Computed values

Formula  Symmetry  Case  Functional  Remark  Result
MgInAlTe4  I-4  Mg vacancy  r²SCAN+rVV10 with HSE06 band edges  further charges may be stable  zero-phonon line for electron capture in charge state -1 1.09 eV; relaxation energy for electron capture in charge state -1 0.31 eV; ⟨ħω⟩ (e⁻ capture, initial q = -1) 19 meV; Huang–Rhys factor (lower bound) for electron capture in the -1 charge state 16.4; classical barrier for electron capture by multiphonon emission at a center of charge -1 0.49 eV; vertical emission energy for radiative electron capture by the -1 state 0.78 eV
KNb$_{3}$O$_{8}$  Cmcm, #63  hafnium on the niobium site, site 4c at 0 0.76 0.25  r²SCAN with HSE06 band edges  -  zero-phonon line for electron capture in charge state 0 2.86 eV; relaxation energy for electron capture in charge state 0 1.22 eV; ⟨ħω⟩ (e⁻ capture, initial q = 0) 53 meV; Huang–Rhys factor (lower bound) for electron capture in the 0 charge state 22.9; classical barrier for electron capture by multiphonon emission at a center of charge 0 0.56 eV; vertical emission energy for radiative electron capture by the 0 state 1.65 eV